Calculated properties

According to DFT-r2SCAN, Hf2VCo3 (R-3m) has a G-modulus of 90.4 GPa, a modulus of elasticity in tension of 236 GPa, a ν of 0.30, a ρ of 11.7 g/cc, a bulk modulus B of 200 GPa and a universal anisotropic index of 0.79.

At the DFT-r2SCAN level, TiNiCuIn (F-43m) shows a G-modulus of 52.3 GPa, a modulus of elasticity in tension of 141 GPa, a ν of 0.34, a ρ of 8.23 g/cc, a bulk modulus B of 150 GPa and a universal anisotropic index of 1.7.

At the DFT-r2SCAN level, AlGaMn4 (P-1) shows a G-modulus of 56.2 GPa, a modulus of elasticity in tension of 138 GPa, a ν of 0.23, a ρ of 6.09 g/cc, a bulk modulus B of 84.0 GPa and a universal anisotropic index of 2.5.

According to DFT-r2SCAN, full-Heusler MnCo2Ge has a G-modulus of 108 GPa, a modulus of elasticity in tension of 277 GPa, a ν of 0.28, a ρ of 8.87 g/cc, a bulk modulus B of 213 GPa and a universal anisotropic index of 0.68.

At the DFT-r2SCAN level, Zr2Ni2Cu (Immm) shows a G-modulus of 50.3 GPa, a modulus of elasticity in tension of 136 GPa, a ν of 0.35, a ρ of 7.82 g/cc, a bulk modulus B of 154 GPa and a universal anisotropic index of 0.45.

At the DFT-r2SCAN level, NbRhZn2 (F-43m) shows a G-modulus of 37.5 GPa, a modulus of elasticity in tension of 105 GPa, a ν of 0.40, a ρ of 9.25 g/cc, a bulk modulus B of 180 GPa and a universal anisotropic index of 10.

According to DFT-r2SCAN, AuNiY2C (P4/mmm) has a G-modulus of 52.3 GPa, a modulus of elasticity in tension of 137 GPa, a ν of 0.31, a ρ of 8.12 g/cc, a bulk modulus B of 116 GPa and a universal anisotropic index of 0.76.

At the DFT-r2SCAN level, Mn3ScGe2 (P63/mmc) shows a G-modulus of 30.7 GPa, a modulus of elasticity in tension of 82.2 GPa, a ν of 0.34, a ρ of 6.00 g/cc, a bulk modulus B of 84.5 GPa and a universal anisotropic index of 0.69.

At the DFT-r2SCAN level, Ba2PtZn6Al (R-3m) shows a G-modulus of 19.2 GPa, a modulus of elasticity in tension of 51.9 GPa, a ν of 0.35, a ρ of 6.55 g/cc, a bulk modulus B of 58.4 GPa and a universal anisotropic index of 3.6.

At the DFT-r2SCAN level, Ho2RhSi3 (P63/mmc) shows a G-modulus of 78.4 GPa, a modulus of elasticity in tension of 192 GPa, a ν of 0.22, a ρ of 7.67 g/cc, a bulk modulus B of 110 GPa and a universal anisotropic index of 0.30.

According to DFT-r2SCAN, MoHf3B4 (Pm) has a G-modulus of 176 GPa, a modulus of elasticity in tension of 420 GPa, a ν of 0.19, a ρ of 11.5 g/cc, a bulk modulus B of 224 GPa and a universal anisotropic index of 0.17.

According to DFT-r2SCAN, AuNi2Ge4 (R-3m) has a G-modulus of 39.1 GPa, a modulus of elasticity in tension of 106 GPa, a ν of 0.35, a ρ of 9.06 g/cc, a bulk modulus B of 121 GPa and a universal anisotropic index of 0.90.